formula, space group, case, theory, result
orthorhombic SrCsCO3F, Amm2, -, DFT (r2SCAN), a-axis length 4.947 Å; unit-cell edge length b 5.370 Å; c-axis length 9.302 Å
tetragonal Ta3Ge2, P4/mbm, -, DFT (r2SCAN), a-axis length 6.821 Å; c-axis length 3.540 Å
orthorhombic SnSrO3, Imma, "Ce substitutional on Sr (Ce_Sr), 25% Ce", DFT (PBEsol), a-axis length 5.768 Å; unit-cell edge length b 8.135 Å; c-axis length 5.805 Å; volumetric strain based on volume per atom 2.919 %
trigonal AgCo, P-3m1, "Cd substitutional on Ag (Cd_Ag), 1 in 18", DFT (PBEsol), a-axis length 2.691 Å; c-axis length 8.781 Å; mean dopant–neighbour distance over the 12 closest atoms 2.774 Å; volumetric strain based on volume per atom 0.433 %